* NaTl₂Al₃F₁₂ (space group R-3m): r2SCAN shifted to the HSE06 gap refractive index at 589 nm (across c) 1.56, refractive index at 589 nm (along c) 1.55
* ZrGeO₄ (space group I4₁/amd): r2SCAN+SOC valence spin splitting 0.00 meV, valence spin splitting coefficient α 0.00 eV Å, conduction spin splitting 0.00 meV, conduction spin splitting coefficient α 0.00 eV Å
* C24H24O18Yb2 (space group P-1): r2SCAN+rVV10 mean Bader basin volume (Yb) 11.8 Å³, mean Bader basin volume (H) 4.1 Å³, mean Bader basin volume (C) 9.6 Å³, mean Bader basin volume (O) 15.9 Å³
* CaMg5Pd6 (space group P2/m): r²SCAN plasma frequency 5.88 eV, rms Fermi velocity 8.10 ×10⁵ m/s, resistivity times mean free path 12.6 ×10⁻¹⁶ Ω m², lowest plasma frequency 5.18 eV, highest plasma frequency 6.62 eV, resistivity times mean free path along best axis 10.1 ×10⁻¹⁶ Ω m²